Calculated properties

1. YB (R$\bar{3}$m, rhombohedral): r2SCAN meta-GGA density of states within about 0.2 eV of the Fermi energy 0.777 states/eV per atom, ⟨v$_F$⟩ 3.350 10⁵ m/s, isotropically averaged Drude plasma energy 4.137 eV, bare in-plane plasma frequency ω$_p$,ab 4.502 eV, ω$_p$ ∥ c 3.289 eV, (ρλ)_avg over directions 11.11 10⁻¹⁶ Ω m²
2. Y$_2$CuGe (Amm2, orthorhombic): HSE06 hybrid DFT density of states within about 0.2 eV of the Fermi energy 0.504 states/eV per atom, ⟨v$_F$⟩ 3.201 10⁵ m/s, Hill-averaged shear modulus G$_H$ 50.97 GPa, E$_{Hill}$ 124.6 GPa, VRH Poisson's ratio 0.222, polycrystalline longitudinal sound velocity 4.997 km s⁻¹
3. Zr$_5$Zn (P4/mmm, tetragonal): DFT (PBEsol) density of states within about 0.2 eV of the Fermi energy 1.210 states/eV per atom
4. MgLu$_3$O (Pm$\bar{3}$m, cubic), biaxial ε$_∥$ = +3%, (111) plane: DFT-LDA density of states within about 0.2 eV of the Fermi energy 0.610 states/eV per atom
5. RbNiSe$_2$ (I$\bar{4}$m2, tetragonal): AM05 density of states within about 0.2 eV of the Fermi energy 0.735 states/eV per atom, ⟨v$_F$⟩ 3.742 10⁵ m/s
6. MoAl$_7$ (P2/m, monoclinic): DFT (PBEsol) density of states within about 0.2 eV of the Fermi energy 0.501 states/eV per atom, Hill-averaged shear modulus G$_H$ 42.94 GPa, E$_{Hill}$ 113.8 GPa, VRH Poisson's ratio 0.325, polycrystalline longitudinal sound velocity 6.623 km s⁻¹, transverse wave speed c$_T$ in a polycrystalline solid 3.374 km s⁻¹
7. Cr3Si-type V$_3$Pt, uniaxially strained by +1.5% along [110], zero transverse strain: DFT (PBEsol) density of states within about 0.2 eV of the Fermi energy 1.444 states/eV per atom, strain energy 3.533 meV per atom, σ$_{uniaxial}$ (tensile > 0) 5.378 GPa
8. Ca2Ag (I4/mmm): r2SCAN+D4 density of states within about 0.2 eV of the Fermi energy 0.823 states/eV per atom, ⟨v$_F$⟩ 4.671 10⁵ m/s
9. Sc$_2$HfN$_3$ (I4/mmm, tetragonal): r2SCAN+rVV10 density of states within about 0.2 eV of the Fermi energy 0.171 states/eV per atom
10. Sr$_2$PdGe (Amm2, orthorhombic): LDA+SOC density of states within about 0.2 eV of the Fermi energy 0.588 states/eV per atom, ⟨v$_F$⟩ 3.582 10⁵ m/s
11. In$_2$GaBSb$_2$As$_2$ (Pmm2, orthorhombic), lattice parameters set to In$_2$GaBSb$_2$P$_2$ values: r2SCAN meta-GGA density of states within about 0.2 eV of the Fermi energy 0.085 states/eV per atom
12. Mg$_6$Si$_2$N (Fm$\bar{3}$m, cubic): LAK density of states within about 0.2 eV of the Fermi energy 0.415 states/eV per atom
13. Mo$_2$RuRh$_3$Si$_2$ (I4mm, tetragonal), -0.8% strain applied along the [110] axis: r2SCAN meta-GGA density of states within about 0.2 eV of the Fermi energy 0.443 states/eV per atom, strain energy 1.187 meV per atom, σ$_{uniaxial}$ (tensile > 0) -3.801 GPa
14. Pt$_2$ZrS$_3$Se$_3$ (P3m1, trigonal), at 2 GPa: r2SCAN+D3(BJ) density of states within about 0.2 eV of the Fermi energy 0.094 states/eV per atom
15. tantalum digermanide (TaGe$_2$) (Fddd, orthorhombic): MS2 density of states within about 0.2 eV of the Fermi energy 0.406 states/eV per atom
16. niobium monoarsenide (NbAs) (R3m, rhombohedral): r2SCAN meta-GGA density of states within about 0.2 eV of the Fermi energy 0.560 states/eV per atom, ⟨v$_F$⟩ 3.267 10⁵ m/s, isotropically averaged Drude plasma energy 3.533 eV, bare in-plane plasma frequency ω$_p$,ab 4.027 eV, ω$_p$ ∥ c 2.235 eV, (ρλ)_avg over directions 16.39 10⁻¹⁶ Ω m²
17. CsF$_2$ (I4/mmm, tetragonal): MS1 density of states within about 0.2 eV of the Fermi energy 0.792 states/eV per atom, ⟨v$_F$⟩ 2.940 10⁵ m/s
18. AgAuIn$_2$ (Amm2, orthorhombic), lattice parameters set to AgZnIn$_2$ values: DFT (PBEsol) density of states within about 0.2 eV of the Fermi energy 0.336 states/eV per atom, isotropically averaged Drude plasma energy 8.042 eV, (ρλ)_avg over directions 9.416 10⁻¹⁶ Ω m²
19. InAgAs$_2$ (P2/m, monoclinic): r2SCAN meta-GGA density of states within about 0.2 eV of the Fermi energy 0.384 states/eV per atom, isotropically averaged Drude plasma energy 5.968 eV, (ρλ)_avg over directions 13.13 10⁻¹⁶ Ω m²
20. YScCTe (P6$_3$mc, hexagonal), lattice parameters set to YScCSe values: DFT (PBEsol) density of states within about 0.2 eV of the Fermi energy 0.211 states/eV per atom
21. TaVN (P31m, trigonal): DFT (PBEsol) density of states within about 0.2 eV of the Fermi energy 0.422 states/eV per atom, Hill-averaged shear modulus G$_H$ 156.8 GPa, E$_{Hill}$ 398.9 GPa, elastic stiffness c11 497.2 GPa, elastic stiffness c12 179.4 GPa, elastic stiffness c13 197.2 GPa
22. MnIrCoGe (F-43m), at 3 GPa: r2SCAN-L density of states within about 0.2 eV of the Fermi energy 0.262 states/eV per atom, ⟨v$_F$⟩ 5.935 10⁵ m/s, spin polarisation of the electronic states near the Fermi level 95.26 %, maximum local spin moment 3.400 Bohr magnetons
23. CaYPt$_2$ (P4/mmm, tetragonal): DFT-LDA density of states within about 0.2 eV of the Fermi energy 0.435 states/eV per atom, ⟨v$_F$⟩ 6.821 10⁵ m/s
24. zirconium monoarsenide (ZrAs) (P6$_3$mc, hexagonal): DFT (PBEsol) density of states within about 0.2 eV of the Fermi energy 1.742 states/eV per atom, ⟨v$_F$⟩ 1.631 10⁵ m/s, isotropically averaged Drude plasma energy 2.985 eV, bare in-plane plasma frequency ω$_p$,ab 2.983 eV, ω$_p$ ∥ c 2.990 eV, (ρλ)_avg over directions 10.50 10⁻¹⁶ Ω m²